Simulation summary

Within r2SCAN+rVV10, a shorted Hf0.5Zr0.5O2-based FeCAP (Pca21 phase, (111) orientation) with Rh(111) electrodes (6 cation planes thick, ordered alloy, fcc Rh strained to fit the film, abrupt single-domain model, polarization counted from cubic fluorite, with 1 O removed for each outermost cation at its top interface, polarized toward the top interface, planes counted from the interface that the polarization points away from) (remark: not checked against measurements) is found to have a DOS at the Fermi level in cation layer 1 of 0.057 per eV per cation, a DOS at the Fermi level in cation layer 2 of 0.0035 per eV per cation, a DOS at the Fermi level in cation layer 3 of 0.00019 per eV per cation, a DOS at the Fermi level in cation layer 4 of 0.00049 per eV per cation, a DOS at the Fermi level in cation layer 5 of 0.011 per eV per cation and a DOS at the Fermi level in cation layer 6 of 0.17 per eV per cation.